Simulation summary

Mg2PdAg intermetallic (P4/mmm), biaxially strained by +3.6% in the (110) plane, cell otherwise fixed by DFT-PBE → lowest q = 0 optical phonon frequency ν_opt (minus sign if imaginary) 75.42 cm-1
CaCu5-type Ni5Th by DFT-PBEsol → lowest q = 0 optical phonon frequency ν_opt (minus sign if imaginary) 65.07 cm-1